Calculated properties

We ran optB88-vdW//rev-vdW-DF2 on CH2OH adsorbed on the Ru(10-15) surface precovered with 8.9 × 10^14 CO/cm² (surface cell area 1.35 nm²) (remark: the same calculation in rev-vdW-DF2 missed its lab check on clean surfaces; the search may have missed a lower arrangement of the layer) and found that its energy of formation from CH4(g), H2O(g) and H2(g) is 0.96 eV and its adsorption energy difference from the bare surface (positive if weaker) is 0.61 eV. We ran rev-vdW-DF2 on COOH adsorbed on the Ir(111) surface precovered with 3.9 × 10^14 CO/cm² (surface cell area 1.03 nm²) (remark: this method missed its lab check on clean surfaces) and found that its energy of formation from H2O(g), CH4(g) and H2(g) is 1.20 eV and its adsorption energy difference from the bare surface (positive if weaker) is 0.18 eV.